Calculated properties

Within HSE06 at r2SCAN's lattice, oxygen in an interstitial position complexed with a substitutional nitrogen impurity (O_i–N_Si) in c-Si (q = -1, point group C1) is found to have an average O–Si bond length (2 bonds of the defect O, 64-site supercell, single k-point) of 1.625 angstrom and an average N–Si bond length (3 bonds of the defect N, 64-site supercell, single k-point) of 1.806 angstrom.